First-principles data

- alpha-Al2O3 in R-3c, F on O's site next to La on Al's site, charge 0, spin 1/2, about C1 symmetry, nucleus: O with 4 Al at 1.86 to 2.07 Å, 2.03 Å from the atom with the most spin: DD-PBE0 on HSE06 geometries (remark: this charge is never the stable one) isotropic ¹⁷O hyperfine constant A_iso -104 MHz, ¹⁷O dipolar hyperfine coupling T (A∥ = a_iso + 2T) -8.01 MHz, ¹⁷O quadrupole coupling constant 2.66 MHz, Voronoi atomic spin population ρ 0.075 electrons
- baddeleyite-type HfO2, carbon-lanthanum pair (C(O)–La(Hf)), charge 0, spin 1/2, on the O site with 4 Hf at a mean 2.20 Å, about C1 symmetry, nucleus: O with 4 Hf at 2.12 to 2.35 Å, 2.6 Å from the atom with the most spin: PBEsol on HSE06 geometries isotropic ¹⁷O hyperfine constant A_iso -10.5 MHz, ¹⁷O dipolar hyperfine coupling T (A∥ = a_iso + 2T) -4.79 MHz, ¹⁷O quadrupole coupling constant -1.32 MHz, Voronoi atomic spin population ρ 0.031 electrons
- beta-Si3N4 in P63/m, Mg on Si's site next to interstitial O, charge -1, spin 1/2, about Cs symmetry, nucleus: O with 1 N at 1.34 Å and 1 Mg at 2.25 Å, part of the defect and with the most spin: HSE06 isotropic ¹⁷O hyperfine constant A_iso -40.2 MHz, ¹⁷O dipolar hyperfine coupling T (A∥ = a_iso + 2T) -102 MHz, ¹⁷O quadrupole coupling constant 16.7 MHz, nuclear quadrupole coupling asymmetry η 0.37, Voronoi atomic spin population ρ 0.595 electrons, s-projected spin magnetization within the atom's PAW sphere 0.009 electrons
- C-type O3Y2, nitrogen-nitrogen pair (N(O)–N(O)), charge +1, spin 1/2, about C2 symmetry, nucleus: O with 4 Y at 2.25 to 2.32 Å, 3.56 Å from the atom with the most spin, mean of 2 alike: HSE06 isotropic ¹⁷O hyperfine constant A_iso -0.24 MHz, ¹⁷O dipolar hyperfine coupling T (A∥ = a_iso + 2T) 0.37 MHz, ¹⁷O quadrupole coupling constant -0.59 MHz, nuclear quadrupole coupling asymmetry η 0.59, Voronoi atomic spin population ρ 0.002 electrons, spin-up minus spin-down p occupation in the atom's PAW sphere 0.001 electrons
- MgO in Fm-3m, no. 225, lithium-lithium pair (Li(Mg)–Li(Mg)), charge 0, spin 1, about D2h symmetry, nucleus: O with 6 Mg at 2.10 to 2.17 Å, 2.77 Å from the atom with the most spin, mean of 2 alike: HSE06 (remark: HSE06, which gave the structure, may spread the hole too far) isotropic ¹⁷O hyperfine constant A_iso -6.76 MHz, ¹⁷O dipolar hyperfine coupling T (A∥ = a_iso + 2T) -9.86 MHz, ¹⁷O quadrupole coupling constant -2.45 MHz, nuclear quadrupole coupling asymmetry η 0.19, Voronoi atomic spin population ρ 0.116 electrons, s-projected spin magnetization within the atom's PAW sphere 0.003 electrons
- rutile O2Sn, manganese dopant on a tin site (Mn(Sn)), charge 0, spin 3/2, about D2h symmetry, nucleus: O with 1 Mn at 1.94 Å and 2 Sn at 2.08 to 2.09 Å, 1.94 Å from the atom with the most spin, mean of 4 alike: HSE06 isotropic ¹⁷O hyperfine constant A_iso 1.08 MHz, ¹⁷O dipolar hyperfine coupling T (A∥ = a_iso + 2T) 3.51 MHz, ¹⁷O quadrupole coupling constant 7.17 MHz, nuclear quadrupole coupling asymmetry η 0.36, Voronoi atomic spin population ρ -0.013 electrons, s-projected spin magnetization within the atom's PAW sphere -0.001 electrons
- wurtzite ZnO in P63mc, Ag on Zn's site next to Mg on Zn's site, charge +1, spin 1, about C1 symmetry, nucleus: O with 3 Zn at 2.02 to 2.03 Å and 1 Ag at 2.13 Å, 2.13 Å from the atom with the most spin, mean of 2 alike: HSE06 isotropic ¹⁷O hyperfine constant A_iso -26.2 MHz, ¹⁷O dipolar hyperfine coupling T (A∥ = a_iso + 2T) -32.1 MHz, ¹⁷O quadrupole coupling constant -7.49 MHz, nuclear quadrupole coupling asymmetry η 0.03, Voronoi atomic spin population ρ 0.407 electrons, s-projected spin magnetization within the atom's PAW sphere 0.009 electrons
- β-Ga2O3 in C2/m, no. 12, iron-germanium pair (Fe(Ga)–Ge(Ga)), charge +1, spin 5/2, on the Ga site with 4 O at a mean 1.84 Å and the Ga site with 6 O at a mean 2.00 Å, about C1 symmetry, nucleus: O with 2 Ga at 1.84 to 1.95 Å and 1 Fe at 1.93 Å, 1.93 Å from the atom with the most spin: r2SCAN on HSE06 geometries (remark: in a test radical the isotropic part was over 25% off the all-electron value) isotropic ¹⁷O hyperfine constant A_iso -16.4 MHz, ¹⁷O dipolar hyperfine coupling T (A∥ = a_iso + 2T) -2.71 MHz
- ordered Hf0.5Zr0.5O2 in Pc, no. 7, platinum dopant on a hafnium site (Pt(Hf)), polar orthorhombic phase, Hf and Zr in alternate (001) planes, charge +1, spin 1/2, about C1 symmetry, nucleus: O with 1 Pt at 2.03 Å, 2 Zr at 2.13 to 2.28 Å and 1 Hf at 2.47 Å, 3.16 Å from the atom with the most spin: HSE06 isotropic ¹⁷O hyperfine constant A_iso -6.96 MHz, ¹⁷O dipolar hyperfine coupling T (A∥ = a_iso + 2T) -6.77 MHz, ¹⁷O quadrupole coupling constant -6.48 MHz, nuclear quadrupole coupling asymmetry η 0.22, Voronoi atomic spin population ρ 0.037 electrons, s-projected spin magnetization within the atom's PAW sphere 0.001 electrons
- monoclinic ZrO2 in P21/c, Pb on Zr's site, charge +1, spin 1/2, about C1 symmetry, nucleus: O with 1 Pb at 2.09 Å and 2 Zr at 2.09 to 2.14 Å, 2.73 Å from the atom with the most spin: HSE06 isotropic ¹⁷O hyperfine constant A_iso -2.90 MHz, ¹⁷O dipolar hyperfine coupling T (A∥ = a_iso + 2T) -4.64 MHz, ¹⁷O quadrupole coupling constant -5.25 MHz, nuclear quadrupole coupling asymmetry η 0.44, Voronoi atomic spin population ρ 0.025 electrons, s-projected spin magnetization within the atom's PAW sphere 0.001 electrons
- A-La2O3, cobalt dopant on a lanthanum site (Co(La)), charge +2, spin 3, about Cs symmetry, nucleus: O with 1 Co at 1.79 Å and 3 La at 2.60 to 2.77 Å, 1.79 Å from the atom with the most spin, mean of 2 alike: PBEsol on HSE06 geometries (remark: a lower, rearranged state exists; not a gapped ground state in this method) isotropic ¹⁷O hyperfine constant A_iso -8.53 MHz, ¹⁷O dipolar hyperfine coupling T (A∥ = a_iso + 2T) 1.76 MHz, ¹⁷O quadrupole coupling constant 2.21 MHz, Voronoi atomic spin population ρ 0.509 electrons
- alpha-quartz GeO2 in P3121, no. 152, nitrogen-hydrogen pair (N(O)–H(i)), charge +1, spin 1/2, about C1 symmetry, nucleus: O with 2 Ge at 1.73 to 1.75 Å, 2.77 Å from the atom with the most spin: PBEsol on HSE06 geometries isotropic ¹⁷O hyperfine constant A_iso -2.90 MHz, ¹⁷O dipolar hyperfine coupling T (A∥ = a_iso + 2T) -8.84 MHz, ¹⁷O quadrupole coupling constant -6.94 MHz, Voronoi atomic spin population ρ 0.052 electrons
- anatase TiO2 in I41/amd, Bi on Ti's site, charge 0, spin 1/2, about D2d symmetry, nucleus: O with 3 Ti at 1.88 to 2.04 Å, 4.35 Å from the atom with the most spin, mean of 4 alike: PBEsol on HSE06 geometries (remark: this charge is never the stable one) isotropic ¹⁷O hyperfine constant A_iso -4.77 MHz, ¹⁷O dipolar hyperfine coupling T (A∥ = a_iso + 2T) -2.75 MHz, ¹⁷O quadrupole coupling constant -0.92 MHz, Voronoi atomic spin population ρ 0.017 electrons
- bixbyite In2O3 in Ia-3, Hf on In's site next to interstitial F, charge +1, spin 1/2, on the In site with 6 O at a mean 2.19 Å, about C1 symmetry, nucleus: O with 1 Hf at 2.15 Å and 3 In at 2.19 to 2.22 Å, 2.58 Å from the atom with the most spin: r2SCAN on HSE06 geometries (remark: a lower, rearranged state exists; in a test radical the isotropic part was over 25% off the all-electron value) isotropic ¹⁷O hyperfine constant A_iso -7.66 MHz, ¹⁷O dipolar hyperfine coupling T (A∥ = a_iso + 2T) -8.76 MHz
- zircon-type HfO4Si, fluorine-fluorine pair (F(O)–F(O)), charge +1, spin 1/2, about C2 symmetry, nucleus: O with 1 Si at 1.63 Å and 2 Hf at 2.12 to 2.26 Å, 3.49 Å from the atom with the most spin, mean of 2 alike: PBEsol on HSE06 geometries (remark: this charge is never the stable one) isotropic ¹⁷O hyperfine constant A_iso -1.86 MHz, ¹⁷O dipolar hyperfine coupling T (A∥ = a_iso + 2T) -0.59 MHz, ¹⁷O quadrupole coupling constant -2.60 MHz, Voronoi atomic spin population ρ 0.004 electrons
- ZrSiO4 in I41/amd, Al on Si's site next to F on O's site, charge -1, spin 1/2, about Cs symmetry, nucleus: O with 1 Si at 1.61 Å and 2 Zr at 2.16 to 2.19 Å, 2.16 Å from the atom with the most spin: PBEsol on HSE06 geometries isotropic ¹⁷O hyperfine constant A_iso 6.03 MHz, ¹⁷O dipolar hyperfine coupling T (A∥ = a_iso + 2T) -1.13 MHz, Voronoi atomic spin population ρ 0.031 electrons